Calculations on a disordered solid solution of MgS$_{0.511}$Se$_{0.489}$ in F$\bar{4}$3m with HSE06 yield a calculated band gap of 3.94 eV.
Calculations on a disordered solid solution of Ag$_{0.1}$Cu$_{0.9}$GaTe$_2$ in I$\bar{4}$2d with HSE06 yield a calculated band gap of 1.36 eV.
Calculations on a disordered solid solution of GdSc$_{0.375}$Ti$_{0.625}$O$_3$ in Pnma with HSE06 yield a calculated band gap of 2.28 eV.
Calculations on a random alloy of Ga1.75Sc0.25O3 in C2/m with HSE06 yield a calculated band gap of 4.36 eV.
With r²SCAN+rVV10, we obtain for ZrNbS$_4$ in P2/m a calculated band gap of 0.00 eV.
With r²SCAN, we obtain for ordered CuIn$_{0.5}$Ga$_{0.5}$S$_2$ in I$\bar{4}$ a calculated band gap of 0.79 eV.
Calculations on a random alloy of LaTi0.125Ga0.875O3 in Pnma with HSE06 yield a calculated band gap of 2.39 eV.
Calculations on a disordered solid solution of SrMg$_2$Sb$_{0.476}$As$_{1.524}$ in P$\bar{3}$m1 with HSE06 yield a calculated band gap of 1.78 eV.
With HSE06, we obtain for a disordered solid solution of SrGe$_{0.875}$Si$_{0.125}$O$_3$ in C2/c a calculated band gap of 5.35 eV.
Calculations on a disordered solid solution of Zr$_{0.5}$Ti$_{0.5}$S$_3$ in P2$_1$/m with HSE06 yield a calculated band gap of 1.51 eV.
Calculations on Gd3GaO6 in Cmc21 with r²SCAN yield a calculated band gap of 4.14 eV.
With r²SCAN+rVV10, we obtain for SrCaRu in C2/m a calculated band gap of 0.00 eV.
With HSE06, we obtain for a disordered solid solution of Pd$_{0.75}$V$_{0.25}$F$_3$ in C2/c a calculated band gap of 1.17 eV.
Calculations on a disordered solid solution of MgS$_{0.756}$Se$_{0.244}$ in F$\bar{4}$3m with HSE06 yield a calculated band gap of 4.17 eV.
Calculations on a random alloy of Hf0.938Cr0.062O2 in P21/c with HSE06 yield a calculated band gap of 2.74 eV.
Calculations on a disordered solid solution of Ba$_2$Ta$_{11}$Nb$_4$O$_{32}$ in R$\bar{3}$ with HSE06 yield a calculated band gap of 0.80 eV.
With HSE06, we obtain for a random alloy of SnO1.738S0.262 in P42/mnm a calculated band gap of 1.19 eV.
Calculations on a disordered solid solution of Ag$_2$Zn$_{0.75}$Fe$_{0.25}$SiS$_4$ in Pc with HSE06 yield a calculated band gap of 2.98 eV.
Calculations on a disordered solid solution of SrMg$_2$SbAs in P$\bar{3}$m1 with HSE06 yield a calculated band gap of 1.67 eV.
With r²SCAN+U, we obtain for VSiO3 in C2/c a calculated band gap of 2.54 eV.
With HSE06, we obtain for a disordered solid solution of Zn$_2$VPO$_7$ in C2/m a calculated band gap of 3.99 eV.
With HSE06, we obtain for a disordered solid solution of LaBiSn$_2$O$_7$ in Fd$\bar{3}$m (remark: The cell didn't keep the structure that is given, since the atoms of one kind of site moved 0.26 Å together, so its values are those of a distorted form) a calculated band gap of 4.32 eV.
With HSE06, we obtain for a disordered solid solution of Ca$_{0.743}$Ba$_{0.257}$F$_2$ in Fm$\bar{3}$m a calculated band gap of 8.85 eV.
With HSE06, we obtain for a disordered solid solution of Bi$_4$Ge$_{0.5}$Sn$_{0.5}$Te$_7$ in P$\bar{3}$m1 a calculated band gap of 0.87 eV.